DFT results

DFT (PBEsol) predicts that ordered Ge1.5Si1.5N4 (Pm, monoclinic) (+1% uniaxial strain along [001]) has a maximum first-shell Ge–neighbour separation r_max of 1.883 Å and an average transverse strain of -0.289 %.
DFT (PBE) predicts that ordered Sn0.5Ge0.5O2 (P2_1/c, monoclinic) (-0.5% biaxial strain in the (001) plane) has a maximum first-shell Ge–neighbour separation r_max of 1.975 Å and an ε⊥ (normal to the (001) plane) of 0.357 %.
DFT (PBEsol) predicts that Ge6STe5 (P1, triclinic) (+0.5% biaxial strain in the (001) plane) has a maximum first-shell Ge–neighbour separation r_max of 3.205 Å.
DFT (PBEsol) gives PtNi3Ge2Si2 (Pm) (+1.2% biaxial strain in the (100) plane) a maximum first-shell Ge–neighbour separation r_max of 2.797 Å and an ε⊥ (normal to the (100) plane) of -1.144 %.
r2SCAN+rVV10 predicts that ordered Sn0.625Ge0.375O (Imm2, orthorhombic) has a maximum first-shell Ge–neighbour separation r_max of 2.060 Å.
DFT (PBEsol) gives ordered Ge0.25Si0.75 (Fmm2, orthorhombic) a maximum first-shell Ge–neighbour separation r_max of 2.434 Å.
DFT (PBEsol) predicts that Co6GeSi5 (Pmm2) (-2.25% uniaxial strain along [001]) has a maximum first-shell Ge–neighbour separation r_max of 2.748 Å and an average transverse strain of 0.638 %.
rev-vdW-DF2 gives Ge4SSe2Te (Pm) (+0.5% biaxial strain in the (001) plane) a maximum first-shell Ge–neighbour separation r_max of 2.623 Å and an ε⊥ (normal to the (001) plane) of -0.226 %.